Computed values

rev-vdW-DF2 on r2SCAN+rVV10 geometries run on amorphous SiO2 of ordinary density, built by bond switching, reaction Si-O + NH3 → Si-NH2 + H-O of one molecule with one Si-O bond, at the bond with the lowest transition state found (remark: barely checked against measurements; the glass is a bond-switching model; probably about 0.2 eV too low, to judge by coupled cluster on molecules) finished: activation energy relative to the molecule's lowest-energy state next to the bond = 0.95 eV